Simulation summary

Formula  Symmetry  Case  Theory  Remark  Result
V_O containing one H in amorphous In_3Hf_1Zn_2O_x  -  charge 0, with H bonded to Zn at 1.62 Å, In at 2.18 Å, and 2.83 Å from the nearest O  r2SCAN  a learned potential made the glass  Bader charge of H -0.38 e
tetragonal molybdenum disilicide  I4/mmm  decohesion at a (001) layer of interstitial hydrogen atoms, C11b structure, 2.44 H per nm² or 1 per 4 primitive cells of the plane, neutral cell, cut between atomic planes 1.33 Å apart, with Si outermost on both sides, with H on the relaxed surface after cleaving  r2SCAN  -  Bader charge of H -0.63 e; shortest H-Si distance 1.49 Å; height of H above the outermost host atom 1.49 Å